DFT results

Task: estimate the r2SCAN result for a (151)-oriented Co8NiGe surface in Cmmm, No. 65.
Answer: work function Φ 4.9 eV

Q: What does r2SCAN give for AuCd in P213, No. 198?
A: The D_calc is 13.31 g/cm3, the energy relative to the most stable decomposition products is 33 meV atom⁻¹, the E_coh is 2.43 eV atom⁻¹ and the density of states at the Fermi energy is 0.28 per eV per atom.
Measurements on AuCd (trigonal, P31m) find a density of 14.02 g/cm³ (298 K, X-ray density, X-ray diffraction).

Q: What does r2SCAN give for ScAuSi in F-43m, No. 216?
A: The D_calc is 7.68 g/cm3, the energy relative to the most stable decomposition products is 67 meV atom⁻¹ and the E_coh is 4.78 eV atom⁻¹.

Task: estimate the r2SCAN result for Hf2Ga2N in P4/nmm.
Answer: mean atomic volume 18 Å³/atom